Simulation summary

Task: estimate the vdW-DF-cx result for Zn incorporated on the Ga sublattice (next to 5 Ga) in Ba1 Co1 Ga6 (space group P4/mmm) (doped with 4.17% zinc).
Answer: average DOS within approximately ±0.4 eV of the Fermi level 0.526 states/eV per atom

Task: estimate the DFT-LDA result for a neutral Se self-interstitial in In5 Mg1 Se8 (space group I-4m2) (supercell of 28 atoms).
Answer: average DOS within approximately ±0.4 eV of the Fermi level 0.120 states/eV per atom

Q: What does DFT-LDA give for RuIr3Co2 (space group P-1) (remark: not the ground state)?
A: The average DOS within approximately ±0.4 eV of the Fermi level is 1.329 states/eV per atom, the spin polarisation in the vicinity of the Fermi level is 0.26 % and the largest on-site spin moment is 0.457 Bohr magnetons.

Task: estimate the HSE result for Zr substituting for Hf in HfGe2 (space group P3212) (1 in 9).
Answer: average DOS within approximately ±0.4 eV of the Fermi level 0.296 states/eV per atom

Q: What does GGA-PBEsol give for a neutral Kr interstitial in Cu1 Rh4 Sb3 Sr2 (space group P-4m2) (supercell of 30 atoms) (remark: doubtful: it relaxed to a cell whose proportions differ from the given one's by over 8%)?
A: The average DOS within approximately ±0.4 eV of the Fermi level is 0.600 states/eV per atom.

Q: What does optPBE-vdW give for a neutral Zr-on-Te antisite (site 4 of 7) in HfZr3STe7 (space group P3m1) (48-atom cell)?
A: The average DOS within approximately ±0.4 eV of the Fermi level is 0.432 states/eV per atom.

Q: What does optPBE-vdW give for a neutral Ni-on-Co antisite defect (next to 2 Co, 4 Fe, 4 Ni and 2 Pt) in Co2 Fe2 Ni3 Pt1 (space group Pmm2) (supercell of 32 atoms)?
A: The average DOS within approximately ±0.4 eV of the Fermi level is 0.904 states/eV per atom, the spin polarisation in the vicinity of the Fermi level is -50.72 %, the total magnetic moment per cell is 43.57 Bohr magnetons and the largest on-site spin moment is 2.890 Bohr magnetons.

Task: estimate the r2SCAN+D3(BJ)-ATM result for a neutral missing Rh atom in Cd1 O6 Pt1 Rh2 (space group Cmmm) (supercell of 30 atoms).
Answer: average DOS within approximately ±0.4 eV of the Fermi level 0.676 states/eV per atom

Q: What does AM05 give for a neutral N interstitial in V3N2 (space group R-3c) (40-atom cell)?
A: The average DOS within approximately ±0.4 eV of the Fermi level is 0.728 states/eV per atom.

Q: What does vdW-DF-cx give for a neutral missing Al atom (site 1 of 3) in Al5 Nb1 Ni1 Ru5 (space group I-4m2) (supercell of 24 atoms)?
A: The average DOS within approximately ±0.4 eV of the Fermi level is 0.670 states/eV per atom.

Task: estimate the HSE result for Pt3 V2 (space group I4/mmm).
Answer: average DOS within approximately ±0.4 eV of the Fermi level 0.526 states/eV per atom

Task: estimate the rev-vdW-DF2 result for a neutral Ti self-interstitial in Bi1 Ti3 (space group C2) (supercell of 32 atoms).
Answer: average DOS within approximately ±0.4 eV of the Fermi level 1.172 states/eV per atom

Q: What does HISS give for Ni substituting for Pt in LaPtPdIn (space group P-6m2) (1 in 8)?
A: The average DOS within approximately ±0.4 eV of the Fermi level is 0.377 states/eV per atom.

Q: What does BEEF-vdW give for Co1 Ni1 Ru2 (space group Pmmm)?
A: The average DOS within approximately ±0.4 eV of the Fermi level is 1.322 states/eV per atom, the spin polarisation in the vicinity of the Fermi level is -6.97 % and the largest on-site spin moment is 1.014 Bohr magnetons.

Task: estimate the HSE result for Ag2 Ge3 Rh1 Sc3 (space group Amm2).
Answer: average DOS within approximately ±0.4 eV of the Fermi level 0.362 states/eV per atom

Task: estimate the r2SCAN+SOC result for Ca incorporated on the Sr sublattice in Au1 C1 Ir1 Sr2 (space group P4/mmm) (1 out of 12).
Answer: average DOS within approximately ±0.4 eV of the Fermi level 0.333 states/eV per atom

Task: estimate the r²SCAN result for As1 Hf1 Mo1 Si7 W2 (space group Cmmm) (well-separated dopants).
Answer: average DOS within approximately ±0.4 eV of the Fermi level 0.255 states/eV per atom

Q: What does GGA-PBEsol give for In incorporated on the Ga sublattice (site 3 of 3) in Ga4 Ir1 La2 Pt3 (space group C222) (1 out of 12)?
A: The average DOS within approximately ±0.4 eV of the Fermi level is 0.574 states/eV per atom.

Q: What does HSE give for Al8 B18 Zr1 (space group C2/m) (short dopant–dopant distance)?
A: The average DOS within approximately ±0.4 eV of the Fermi level is 0.116 states/eV per atom.

Task: estimate the optB88-vdW result for Ga incorporated on the Al sublattice in Al1 Rh1 Ru1 Ti1 (space group F-43m) (1 out of 8).
Answer: average DOS within approximately ±0.4 eV of the Fermi level 0.162 states/eV per atom

Task: estimate the r²SCAN result for Ta substituting for Nb in Nb2VMo5 (space group I4/mmm) (12.5% Ta).
Answer: average DOS within approximately ±0.4 eV of the Fermi level 0.600 states/eV per atom

Q: What does GGA-PBEsol give for a neutral P-on-Cu antisite defect in Cu2 Li1 P2 Yb1 (space group P-3m1) (supercell of 24 atoms)?
A: The average DOS within approximately ±0.4 eV of the Fermi level is 1.450 states/eV per atom.

Q: What does PBEsol+SOC give for a neutral Mo-on-W antisite defect in B2 W<sub>0.5</sub>Mo<sub>0.5</sub> (supercell of 32 atoms)?
A: The average DOS within approximately ±0.4 eV of the Fermi level is 0.548 states/eV per atom.

Task: estimate the r2SCAN+rVV10 result for Ru incorporated on the Co sublattice in B1 Co6 Ti2 (space group Fm-3m) (1 out of 24) (remark: doubtful).
Answer: average DOS within approximately ±0.4 eV of the Fermi level 0.416 states/eV per atom, spin polarisation in the vicinity of the Fermi level -58.98 %, total magnetic moment per cell 12.37 Bohr magnetons and largest on-site spin moment 0.967 Bohr magnetons